Computed values

- hydroxylated α-Al2O3(1-102), with 4.1 terminal OH and 4.1 bridging OH per nm², after adsorbing 6.6 HCl per nm², in-plane supercell area: 1.22 nm2: r²SCAN+rVV10 (remark: a rebuilt layer, which a real surface needn't reach; from a provisional projection; the starting surface has a lower form) mean ICOHP of the intact back bonds to O before the modification (surface Al bonded to 1 Cl of the added atoms) -4.84 eV, mean ICOHP of the intact back bonds to O after the modification (surface Al bonded to 1 Cl of the added atoms) -4.40 eV